DFT-r2SCAN run on Ta3W2Mo2 in P-1, (001)-oriented surface, 11.9 Å thick film finished: density of states within about 0.2 eV of the Fermi level = 0.704 states/eV per atom
DFT-PBEsol run on HfFePtAl in F-43m, (110) surface, 10.9 Å film (remark: doubtful) finished: density of states within about 0.2 eV of the Fermi level = 0.550 states/eV per atom, spin polarisation near the Fermi level = -2.64 %, largest spin moment on one atom = 1.647 μB
DFT-HSE06 run on LiNbO3-type magnesium metatitanate in R3c, (11-20)-oriented surface, 10.1 Å thick film finished: surface energy = 1.4 J/m²
DFT-r2SCAN run on Rb2ZrCl2I4 in C2/m, (001)-oriented surface, 12.8 Å thick film finished: electron affinity = 3.5 eV
MACE-MPA-0 (machine-learned potential) run on Zr3N in R-3c finished: elastic constant C44 = 60.04 GPa, Poisson's ratio (Hill average) = 0.319, longitudinal speed of sound in a polycrystal = 5.646 km/s, transverse speed of sound in a polycrystal = 2.913 km/s, elastic Debye temperature = 369.1 K
WC run on PtAg3 in I4/mmm, (100)-oriented surface, 6.1 Å thick film finished: density of states within about 0.2 eV of the Fermi level = 0.296 states/eV per atom
DFT-HSE06 run on NbAu2 in Cmcm, (001)-oriented surface, 7.2 Å thick film finished: density of states within about 0.2 eV of the Fermi level = 0.520 states/eV per atom
DFT-PBEsol run on In4NAs2Sb in R3m, neutral In_As center (site 1 of 2), periodic cell with 32 atoms finished: density of states within about 0.4 eV of the Fermi level = 0.187 states/eV per atom